Calculated properties

With r2SCAN+U, we obtain for the (011) surface of Zn2Ni11O13 (space group Immm) an ionization energy of 4.62 eV.
Calculations on trigonal Cd4HgSe5(11-20) (space group P3m1) with r2SCAN+rVV10 yield an ionization energy of 5.84 eV.
With r2SCAN+rVV10, we obtain for monoclinic Ge5Se4Te(31-2) (space group C2/m) an ionization energy of 4.60 eV.
With r2SCAN+rVV10, we obtain for the (011) surface of CsSb (space group P212121) an ionization energy of 2.14 eV.
With r2SCAN, we obtain for trigonal BaCa2O3(10-12) (space group P-3m1) an ionization energy of 3.72 eV.
Calculations on the (100) surface of LaLuO3 (space group Pnma) with r2SCAN+rVV10 yield an ionization energy of 5.52 eV.
With r2SCAN, we obtain for tetragonal Ba2BrInO3(001) (space group P4/nmm) an ionization energy of 6.39 eV.
Calculations on the (01-12) surface of delafossite AgAlO2 (space group R-3m) with r2SCAN yield an ionization energy of 5.31 eV.
Calculations on the (120) surface of Zn5Te4Se (space group I-4) with r2SCAN+rVV10 yield an ionization energy of 5.48 eV.
Calculations on monoclinic Mo2O9Zn3(101) (space group P21/m) with r2SCAN yield an ionization energy of 6.91 eV.
Calculations on orthorhombic Lu3O7Ta(011) (space group C2221) with r2SCAN yield an ionization energy of 6.32 eV.
Calculations on orthorhombic Ca2O4Zr(111) (space group Pbam) with r2SCAN yield an ionization energy of 5.04 eV.